Task: estimate the r2SCAN meta-GGA result for tetragonal LaIrAs [I4<sub>1</sub>md].
Answer: mean atomic volume 22.2 Å³ per atom

Q: What does r2SCAN meta-GGA give for orthorhombic AgGaSeS [Pmm2] (1/1 superlattice)?
A: The G<sub>VRH</sub> is 19.88 GPa, the Young's modulus (Voigt–Reuss–Hill average) is 53.97 GPa, the ν (Hill average) is 0.358, the longitudinal sound speed in the polycrystalline material is 4.157 km s⁻¹, the transverse acoustic velocity v<sub>T</sub> in polycrystalline form is 1.957 km s⁻¹ and the Debye characteristic temperature from elastic data is 230.3 K.

Q: What does SG4 give for Lu2NiIrAl4 [C2/m] (2 + 2 superlattice)?
A: The electronic DOS in a window of about ±0.4 eV centered on the Fermi energy is 0.487 states/eV per atom.

Task: estimate the r2SCAN meta-GGA result for orthorhombic BaAuSn [Pnma].
Answer: electronic DOS in a window of about ±0.4 eV centered on the Fermi energy 0.573 states/eV per atom

Q: What does optB88-vdW give for TiWRu6Al4 [Pmmm] (1 + 1 superlattice)?
A: The electronic DOS in a window of about ±0.4 eV centered on the Fermi energy is 0.493 states/eV per atom.

Task: estimate the rVV10 result for orthorhombic MnFeCo<sub>2</sub>Si<sub>2</sub> [Pmc2<sub>1</sub>] (1/1 superlattice) (remark: doubtful: it includes the strain energy of another functional's geometry).
Answer: formation energy from the elements -0.33 eV atom⁻¹

Q: What does OFR2 give for MgZnSi [P42/mmc] (1 + 1 superlattice)?
A: The formation energy from the elements is 0.00 eV atom⁻¹.

Task: estimate the HSE06 hybrid DFT result for Ge2AsP [Aem2] (2 + 2 superlattice).
Answer: calculated band-gap energy 0.00 eV

Task: estimate the DD-PBE0 result for tetragonal B<sub>2</sub>AsP [P-4m2] (4/4 superlattice).
Answer: calculated band-gap energy 1.32 eV

Q: What does r2SCAN meta-GGA give for tetragonal MgTaAu<sub>2</sub> [P4/mmm]?
A: The mean atomic volume is 17.3 Å³ per atom.

Task: estimate the r2SCAN meta-GGA result for cubic Nb<sub>6</sub>TeS [F4<sub>1</sub>32] (2/2 superlattice).
Answer: electronic DOS in a window of about ±0.4 eV centered on the Fermi energy 0.563 states/eV per atom

Q: What does r2SCAN meta-GGA give for orthorhombic Sr<sub>2</sub>SiGeO<sub>6</sub> [Pmma] (2/2 superlattice)?
A: The mean atomic volume is 10.4 Å³ per atom.